Calculated properties

CsPbBrCl2 [No. 123] by GLLB-SC => electron effective mass m* 0.26 m_0
Ge2SiN4 [No. 6], ε_[010] = +2%, uniaxial by PW91 => electron effective mass m* 0.34 m_0
CaBaHf2O6 [Amm2] by r2SCAN => electron effective mass m* 0.62 m_0
Ga8Te3Se3S2 [No. 6] by PBE+D3 => electron effective mass m* 0.14 m_0
InGa3Se3S [No. 156], under 1.5 GPa by r²SCAN+D3(BJ) => electron effective mass m* 0.17 m_0
BaSrTi2O6 [P4mm] by PBEsol => electron effective mass m* 0.56 m_0
Ba2ZrTiO6 [No. 225] by LDA => electron effective mass m* 0.57 m_0
Pb2BiTaO6 [No. 38] by LDA => electron effective mass m* 0.54 m_0
Cs3CdCl5 [I4/mcm] by PBE => electron effective mass m* 0.54 m_0
Mg6S4TeSe [P3], -2.4% biaxial strain in the (0001) plane by PBEsol => electron effective mass m* 0.23 m_0
beta-tetrabromosilane, (100) biaxial strain, ε∥ = +1.5%, ε⊥ = 0 by LDA => electron effective mass m* 0.81 m_0
Sr2ZrTiO6 [No. 225], +1% equibiaxial strain in (111) by r2SCAN => electron effective mass m* 0.64 m_0
Pb3In2O5F2 [No. 139] by PBEsol => electron effective mass m* 0.48 m_0
Ti2GeO6 [C222] by PBEsol (remark: doubtful) => electron effective mass m* 1.57 m_0
Pb2ZrHfO6 [Pmm2], +2% biaxial strain in the (001) plane by rSCAN => electron effective mass m* 0.33 m_0
Mg2SSe [P3m1], at 4 GPa by BLYP => electron effective mass m* 0.24 m_0